Computed values

According to DFT-PBEsol, tetragonal Ba2Pd4AuSb3 (P-4m2, #115) has a density of states within about 0.4 eV of the Fermi level of 0.500 states/eV per atom.

According to DFT-PBEsol, the (010) monoclinic Mn2Al3Si2 surface (Cm, #8) (6.0-Å-thick slab) has a work function of 4.37 eV.

At the DFT-r2SCAN level, Al substituting for Mn in Ba2MnS3 (Pnma) (12.5% Al) (remark: not the ground state; doubtful: the moment doesn't fit the electron count, so bands are partly filled on this k-mesh) shows a net spin moment of the cell of 34.22 μB and a largest spin moment on one atom of 4.271 μB.

At the DFT-PBEsol level, the (100) tetragonal BaAu2Ga2 surface (I4/mmm, #139) (6.8-Å-thick slab) shows a surface energy of 0.84 J/m².

At the rMS-RPBEl level, Pd_Nb in CuAu-type NbIr (sublattice concentration 1/16) shows a density of states within about 0.4 eV of the Fermi level of 0.760 states/eV per atom.

At the r2SCAN+D3(BJ) level, V_Se^× (site 4 of 4) in monoclinic Zn3SSe2 (Cm, #8) (36-atom host supercell, chemical potentials taken from the elemental phases) shows a formation energy of 3.79 eV.

At the DFT-r2SCAN level, Ru substituting for Os in NdOs4P12 (Im-3) (1 in 8) shows a density of states within about 0.4 eV of the Fermi level of 0.396 states/eV per atom, a spin polarisation near the Fermi level of -0.90 %, a net spin moment of the cell of 6.484 μB and a largest spin moment on one atom of 2.814 μB.

According to DFT-PBEsol, Hg_Cd in cubic CdSe (cadmium(II) selenide) (Fm-3m, #225) (sublattice concentration 1/16) (remark: doubtful) has a density of states within about 0.4 eV of the Fermi level of 0.290 states/eV per atom.

According to DFT-PBEsol, Fe_Ni in tetragonal CoNiCuAl3 (P4mm, #99) (sublattice concentration 1/4) (remark: doubtful: two programs disagree under PBEsol) has a net spin moment of the cell of 0.368 μB and a largest spin moment on one atom of 0.623 μB.

According to DFT-HSE06, Pb_Sc in rhombohedral K3ScCl6 (R-3, #148) (sublattice concentration 1/4) has a calculated widest gap near the Fermi level of 3.319 eV, a calculated gap between filled and empty levels of 0.846 eV, a net spin moment of the cell of 1 μB and a largest spin moment on one atom of 0.235 μB.

According to DFT-HSE06, V_Si^× (3-fold site) in orthorhombic LaPtSi2 (Cmcm, #63) (32-atom host supercell, chemical potentials taken from the elemental phases) (remark: doubtful: it includes the strain energy of another functional's geometry) has a formation energy of 1.72 eV.

According to DFT-PBEsol, the (010) orthorhombic Y2BiSbO8 surface (Cmmm, #65) (3.6-Å-thick slab) has an ionization energy of 6.09 eV.

According to r2SCAN+SOC, the (001) monoclinic Sc2W2C3 surface (C2/m, #12) (10.3-Å-thick slab) (remark: doubtful: it includes the strain energy of another functional's geometry) has a surface energy of 2.26 J/m².

At the DFT (LDA) level, Ge_As in tetragonal Ni5SiAs (P4/mmm, #123) (sublattice concentration 1/4) (remark: doubtful: it includes the strain energy of another functional's geometry) shows a substitution energy of 0.01 eV.

At the DFT-PBEsol level, a (10-11) film of Ti4Mo3 (about 11 Å thick ({433} on the underlying cubic axes)) shows a lattice constant a of 4.427 Å, a lattice constant b of 13.10 Å, a mean distance to the nearest neighbour of 2.624 Å and a height between the outermost atoms of 10.53 Å.

According to DFT-HSE06, the (010) surface of Au3GaSn (P21/m) (8.4 Å film) (remark: doubtful: it includes the strain energy of another functional's geometry) has a surface energy of 0.70 J/m².

At the MACE-MPA-0 (machine-learned potential) level, the (110) tetragonal Ca3ZrPd4 surface (P4/mmm, #123) (9.6-Å-thick slab) shows a surface energy of 0.75 J/m².

According to r2SCAN-L, the (111) cubic Na2PdH6 surface (Fm-3m, #225) (8.3-Å-thick slab) (remark: doubtful: it includes the strain energy of another functional's geometry) has a surface energy of 0.21 J/m².

At the DFT-HSE06 level, Mo_Mn (next to 4 Co and 4 Mn) in cubic Mn2CoSn (F-43m, #216) (sublattice concentration 1/16) shows a density of states within about 0.4 eV of the Fermi level of 0.195 states/eV per atom, a spin polarisation near the Fermi level of 6.46 %, a net spin moment of the cell of 71 μB and a largest spin moment on one atom of 3.987 μB.

According to HSEsol, the (11-20) trigonal Mg2CdHgSe4 surface (P3m1, #156) (6.4-Å-thick slab) has a calculated smallest direct gap of 2.631 eV.

According to DFT-PBEsol, the (110) tetragonal NbRu5Si4 surface (P4/mmm, #123) (6.2-Å-thick slab) has a surface energy of 2.25 J/m².

According to DFT-r2SCAN, orthorhombic MgAu2Zn (Immm, #71) has a bulk modulus of 111 GPa.

At the WC level, Ag substituting for Ca in Ca2TeF2 (I4/mmm) (1 in 10) shows a substitution energy of 4.67 eV.

According to rev-vdW-DF2, monoclinic AuAgF5 (C2/c, #15) has a calculated widest gap near the Fermi level of 1.139 eV and a calculated gap between filled and empty levels of 0.000 eV.